Calculated properties

Ca2AgSbSe4 (P2/m) | r2SCAN+rVV10 | electrons per atom (filled shells, Ag 4d): 9.9 | band centre from the valence band top (filled shells, Ag 4d): -2.86 eV | electrons per atom (filled shells, Sb 5s): 2.0 | band centre from the valence band top (filled shells, Sb 5s): -8.49 eV | electrons per atom (filled shells, Sb 5p): 2.3 | electrons per atom (filled shells, Se 4p): 5.0
BaMg5Ag2 (Immm) | r2SCAN | electrons per atom (filled shells, Ba 5p): 6.0 | band centre from the Fermi level (filled shells, Ba 5p): -13.91 eV | electrons per atom (filled shells, Ag 4d): 9.9 | band centre from the Fermi level (filled shells, Ag 4d): -5.31 eV
InAlP2 (I-42d) | r2SCAN | electrons per atom (filled shells, In 5s): 1.0 | band centre from the valence band top (filled shells, In 5s): -5.73 eV | electrons per atom (filled shells, In 5p): 1.7 | electrons per atom (filled shells, Al 3p): 1.7 | electrons per atom (filled shells, P 3p): 3.9 | band centre from the valence band top (filled shells, P 3p): -2.46 eV
Rb3CmF8 (I4/mmm) | r2SCAN | electrons per atom (filled shells, Rb 4p): 6.0 | band centre from the valence band top (filled shells, Rb 4p): -6.95 eV | electrons per atom (filled shells, Cm 6d): 1.2 | band centre from the valence band top (filled shells, Cm 6d): -2.70 eV | electrons per atom (filled shells, Cm 5f): 6.5 | band centre from the valence band top (filled shells, Cm 5f): -2.04 eV
CsCrP2Se5S2 (C2) | r2SCAN+rVV10 | electrons per atom (filled shells, Cs 5p): 6.0 | band centre from the valence band top (filled shells, Cs 5p): -7.79 eV | electrons per atom (filled shells, Cr 3d): 4.7 | band centre from the valence band top (filled shells, Cr 3d): -1.82 eV | electrons per atom (filled shells, P 3p): 2.9 | electrons per atom (filled shells, Se 4p): 4.4
MgZn2MnO4 (I-42m) | r2SCAN+U | electrons per atom (filled shells, Zn 3d): 9.9 | band centre from the valence band top (filled shells, Zn 3d): -5.09 eV | electrons per atom (filled shells, Mn 3d): 5.2 | band centre from the valence band top (filled shells, Mn 3d): -2.07 eV | electrons per atom (filled shells, O 2p): 5.4 | band centre from the valence band top (filled shells, O 2p): -3.27 eV
GaSe (C2/m) | r2SCAN+rVV10 | electrons per atom (filled shells, Ga 4s): 1.1 | band centre from the valence band top (filled shells, Ga 4s): -6.74 eV | electrons per atom (filled shells, Ga 4p): 1.7 | electrons per atom (filled shells, Se 4p): 4.4 | band centre from the valence band top (filled shells, Se 4p): -3.18 eV
EuMg3SiN4 (I4_1/a) | r2SCAN | electrons per atom (filled shells, N 2p): 4.7 | band centre from the valence band top (filled shells, N 2p): -4.57 eV
Sr2InRh3O8 (R3m) | r2SCAN | electrons per atom (filled shells, O 2p): 5.0 | band centre from the valence band top (filled shells, O 2p): -4.20 eV
Sc4Co3Ga (P4/mmm) | r2SCAN | electrons per atom (filled shells, Sc 3d): 1.9 | band centre from the Fermi level (filled shells, Sc 3d): -1.77 eV | electrons per atom (filled shells, Co 3d): 7.8 | band centre from the Fermi level (filled shells, Co 3d): -1.97 eV | electrons per atom (filled shells, Ga 4s): 1.3 | band centre from the Fermi level (filled shells, Ga 4s): -6.62 eV
RbAgPdF5 (Imma) | r2SCAN | electrons per atom (filled shells, Rb 4p): 6.0 | band centre from the Fermi level (filled shells, Rb 4p): -8.95 eV | electrons per atom (filled shells, Ag 4d): 9.5 | band centre from the Fermi level (filled shells, Ag 4d): -2.37 eV | electrons per atom (filled shells, Pd 4d): 8.2 | band centre from the Fermi level (filled shells, Pd 4d): -2.17 eV
Mn3Rh4Sb (I4/mmm) | r2SCAN | electrons per atom (filled shells, Mn 3d): 5.5 | band centre from the Fermi level (filled shells, Mn 3d): -2.84 eV | electrons per atom (filled shells, Rh 4d): 8.5 | band centre from the Fermi level (filled shells, Rh 4d): -2.84 eV | electrons per atom (filled shells, Sb 5s): 1.5 | band centre from the Fermi level (filled shells, Sb 5s): -11.13 eV